Formula  Space group  System  Theory  Remark  Result
AgCuSb  P4/nmm  -  HSE06  -  DOS within ~0.4 eV of EF 0.257 states/eV per atom
Mo₂Fe  Fmmm  -  SCAN+rVV10  doubtful: the cells may differ in a second way, such as a distortion that only some of them made, so their differences needn't come from the stated change  DOS within ~0.4 eV of EF 0.923 states/eV per atom
FeIr₃  P4/mmm  -  OFR2  -  DOS within ~0.4 eV of EF 1.016 states/eV per atom; maximum local spin moment 2.653 μB
Ru2Ni5Ge2Si2  P3m1  -  PBEsol  -  DOS within ~0.4 eV of EF 0.595 states/eV per atom
CaLaCo4P4  P4/mmm  neutral Ca vacancy, 40-atom cell  HISS  -  DOS within ~0.4 eV of EF 0.282 states/eV per atom; spin polarisation near the Fermi level 4.27 %; total spin magnetic moment of the cell 20.79 μB; maximum local spin moment 1.422 μB
ScPdCu2Ni2  Imm2  -  HSE06  -  DOS within ~0.4 eV of EF 0.327 states/eV per atom
Sr₃Nb₂O₇  I4/mmm  -  HSE06  -  DOS within ~0.4 eV of EF 0.197 states/eV per atom
Sr₂Au₄CuSi₃  P4̄m2  Ni dopant on an Au site (NiAu) (site 2 of 3), 1 in 12  r²SCAN  -  DOS within ~0.4 eV of EF 0.349 states/eV per atom
BaPtBi  P6₃/mmc  (112̄0)-oriented surface, 7.0 Å film  PBEsol  -  DOS within ~0.4 eV of EF 0.992 states/eV per atom
Ba₃SrPt  R3̄m  -  HSE06  -  DOS within ~0.4 eV of EF 0.634 states/eV per atom
TaWMo₂P₄  P3m1  C dopant on a P site (CP) (next to 3 Mo and 3 Ta), 1 in 16  r2SCAN+SOC  -  DOS within ~0.4 eV of EF 0.370 states/eV per atom
Hf₄Ta₄Mn₃Ru₅  P4̄3m  -  r²SCAN  -  DOS within ~0.4 eV of EF 0.330 states/eV per atom; mixing enthalpy with respect to Fm3̄m HfTaMn₂ and Fm3̄m HfTaRu₂ -60.74 meV per atom